First-principles data

Q: What does rev-vdW-DF2 give for Ni_S point defect in suspended monolayer 2H-MoS2 (remark: not checked against measurements)?
A: The formation energy when neutral (from fcc Ni and α-S) is 3.32 eV.

Q: What does rev-vdW-DF2 give for the C_S + V_S pair on opposite faces of a free-standing 2H-WS2 monolayer (remark: not checked against measurements)?
A: The formation energy when neutral (from graphite and α-S) is 5.52 eV.